Computed values

r2SCAN+SOC predicts that BaB2O4 [Pbcn] has a SOC-induced valence-band spin splitting of 0.00 meV, a k-linear spin-splitting coefficient of the valence band of 0.00 eV Å, a magnitude of the conduction-band spin splitting of 0.00 meV and a conduction band spin splitting parameter α_c of 0.00 eV Å. r2SCAN meta-GGA predicts that Rh3Ca2O8 [#12] has an elastic stiffness C11 of 186 GPa, an elastic stiffness C12 of 81.6 GPa, an elastic stiffness C13 of 97.5 GPa, an elastic stiffness C22 of 253 GPa, an elastic stiffness C23 of 111 GPa and an elastic stiffness C33 of 223 GPa. r2SCAN meta-GGA predicts that In2AuCa3 [#123] has an enthalpy of formation of -0.65 eV atom⁻¹. r2SCAN meta-GGA predicts that Al4NiCoSc2 [#38] has a bulk modulus B of 114 GPa. r2SCAN meta-GGA predicts that Zr3Ru4Ga [P4/mmm] has an EFG tensor eigenvalue V_zz for Ga of -4.71 ×10²¹ V/m², a η of the EFG at Ga of 0.00, a magnitude of e²qQ/h at the Ga site of 19.5 MHz and a maximum gallium nuclear quadrupole resonance (NQR) frequency of 9.73 MHz. r2SCAN meta-GGA gives ZrSc2 [#12] (remark: metallic, and in good metals electrons carry most of the heat) a K/μ of 1.71, a longitudinal acoustic velocity of 5.38 km/s, a transverse elastic wave velocity v_t of 3.08 km/s, a mean sound velocity v_m of 3.43 km/s, a θ_D of 352 K and a minimum phonon thermal conductivity of 0.77 W/(m·K). r2SCAN meta-GGA predicts that Sr3Ag2Sn3 [Cmcm] has a shortest Ag–Sn distance of 2.83 Å, a shortest Sr–Ag distance of 3.40 Å and a shortest Sr–Sn distance of 3.41 Å. r2SCAN meta-GGA predicts that InPt2Sr2 [#71] has a modulus of elasticity in shear of 29.0 GPa, a Young's modulus of 76.5 GPa, a Poisson ratio (ν) of 0.32, a crystal density of 8.96 g/cc, a bulk modulus (K) of 68.4 GPa and a universal anisotropic index of 0.34. r2SCAN meta-GGA predicts that Mg2AgZn [Pmmm] has a ρ × λ (worst axis) of 10.5 ×10⁻¹⁶ Ω m². r2SCAN meta-GGA gives Al13Mo2 [#2] a ρ × λ (worst axis) of 42.7 ×10⁻¹⁶ Ω m². r2SCAN meta-GGA predicts that AlGa6Y2 [#164] has an elastic stiffness C11 of 118 GPa, an elastic stiffness C12 of 63.2 GPa, an elastic stiffness C13 of 54.3 GPa, an elastic stiffness C33 of 157 GPa, an elastic stiffness C44 of 47.2 GPa and an elastic stiffness C14 of -17.8 GPa. r2SCAN meta-GGA gives NiZrP2 [#62] an EFG tensor eigenvalue V_zz for Zr of 5.24 ×10²¹ V/m², a η of the EFG at Zr of 0.08, a magnitude of e²qQ/h at the Zr site of 22.3 MHz, a maximum zirconium nuclear quadrupole resonance (NQR) frequency of 6.69 MHz, an EFG tensor eigenvalue V_zz for Ni of -2.19 ×10²¹ V/m² and a η of the EFG at Ni of 0.19.